Calculated properties

r²SCAN+rVV10 gives a single P adatom on Mo(211) (remark: not checked against measurements; the slab's magnetism may be an artefact) an Ead, free-atom reference (negative for exothermic adsorption) of -6.141 eV.
r²SCAN+rVV10 predicts that the reaction In(CH3)3(g) → In(CH3)2* + CH3* (dissociative adsorption; In(CH3)2 goes to the P atom and CH3 to the In atom) at two bonded surface atoms (bare In and bare P) on clean InP(111)A-(2×2) surface (1.80 nm² cell) (remark: not checked against measurements) has an E_ads before reaction (negative = bound) of -0.99 eV and an energy change on going from the separated reactants to the product of -1.77 eV.